DFT results

gaseous SnH(CF3)⁺, doublet, cation of: hydrido(trifluoromethyl)tin by ωB97X-D3(BJ) -> zero-point vibrational energy 0.508 eV, lowest harmonic vibrational frequency 99 cm⁻¹, largest harmonic wavenumber 1885 cm⁻¹
gaseous GeF4(NCMe)⁻, doublet, in loosely held pieces, anion of: (acetonitrile)tetrafluorogermanium by ωB97X-D3(BJ) -> zero-point vibrational energy 1.477 eV
gaseous ZnCl(iPr-amd), name: chloro(N,N'-diisopropylacetamidinato)zinc by ωB97X-D3(BJ) -> zero-point vibrational energy 6.720 eV
gaseous Co(iPr-amd)⁻, quartet, anion of: (N,N'-diisopropylacetamidinato)cobalt by ωB97X-D3(BJ) (remark: a ground state's spin is unsure) -> zero-point vibrational energy 6.619 eV
gaseous [(MgBr2)2]⁻, doublet, rearranged, anion of: magnesium dibromide dimer by ωB97X-D3(BJ) -> zero-point vibrational energy 0.136 eV, lowest harmonic vibrational frequency 51 cm⁻¹, largest harmonic wavenumber 427 cm⁻¹
gaseous RuO(OH)2, name: dihydroxooxoruthenium by ωB97X-D3(BJ) (remark: a ground state's spin is unsure) -> zero-point vibrational energy 0.832 eV, lowest harmonic vibrational frequency 191 cm⁻¹, largest harmonic wavenumber 3853 cm⁻¹
gaseous PI, name: phosphorus monoiodide by ωB97X-D3(BJ) -> zero-point vibrational energy 0.025 eV, harmonic wavenumber (ω_e) 401 cm⁻¹
gaseous SiCl2(PMe3), name: dichloro(trimethylphosphine)silicon by ωB97X-D3(BJ) -> zero-point vibrational energy 3.240 eV
gaseous CoI(CO)2⁻, doublet, anion of: dicarbonyliodocobalt by ωB97X-D3(BJ) -> zero-point vibrational energy 0.428 eV, lowest harmonic vibrational frequency 38 cm⁻¹, largest harmonic wavenumber 2051 cm⁻¹
gaseous SbCl2Br, name: bromodichloroantimony by ωB97X-D3(BJ) -> zero-point vibrational energy 0.088 eV
gaseous OsI2⁻, quartet, anion of: osmium diiodide by ωB97X-D3(BJ) -> zero-point vibrational energy 0.029 eV
gaseous Ti(O)H2, name: dihydridooxotitanium by ωB97X-D3(BJ) -> zero-point vibrational energy 0.385 eV
gaseous SO⁻, doublet, anion of: sulfur monoxide by ωB97X-D3(BJ) -> zero-point vibrational energy 0.060 eV, harmonic wavenumber (ω_e) 962 cm⁻¹
gaseous SnHBr⁺, doublet, cation of: bromohydridotin by ωB97X-D3(BJ) -> zero-point vibrational energy 0.152 eV
gaseous SeHBr, name: bromohydridoselenium by ωB97X-D3(BJ) -> zero-point vibrational energy 0.223 eV
gaseous ZnMe(SiH3)⁻, doublet, anion of: methyl(silyl)zinc by ωB97X-D3(BJ) (remark: the ion is at best metastable) -> zero-point vibrational energy 1.561 eV
gaseous PtBr(CO)2⁻, singlet, anion of: bromodicarbonylplatinum by ωB97X-D3(BJ) -> zero-point vibrational energy 0.443 eV, lowest harmonic vibrational frequency 47 cm⁻¹, largest harmonic wavenumber 2078 cm⁻¹
gaseous GeH(NH2)3⁺, doublet, cation of: triaminogermane by ωB97X-D3(BJ) -> zero-point vibrational energy 2.306 eV
gaseous GaH2(PH3)⁻, singlet, anion of: dihydrido(phosphine)gallium by ωB97X-D3(BJ) -> zero-point vibrational energy 0.987 eV, lowest harmonic vibrational frequency 68 cm⁻¹, largest harmonic wavenumber 2454 cm⁻¹
gaseous VI⁻, quartet, anion of: vanadium monoiodide by ωB97X-D3(BJ) (remark: a ground state's spin is unsure) -> zero-point vibrational energy 0.012 eV, harmonic wavenumber (ω_e) 194 cm⁻¹
gaseous RuClBr⁻, quartet, anion of: bromochlororuthenium by ωB97X-D3(BJ) -> zero-point vibrational energy 0.042 eV
gaseous Ni(EtCp)2⁺, doublet, cation of: bis(ethylcyclopentadienyl)nickel by ωB97X-D3(BJ) -> zero-point vibrational energy 7.725 eV
gaseous Ta(NtBu)Cl3, name: (tert-butylimido)trichlorotantalum by ωB97X-D3(BJ) -> zero-point vibrational energy 3.574 eV
gaseous Co(NO), name: nitrosylcobalt by ωB97X-D3(BJ) (remark: a ground state's spin is unsure; lacks the spin-orbit correction) -> zero-point vibrational energy 0.148 eV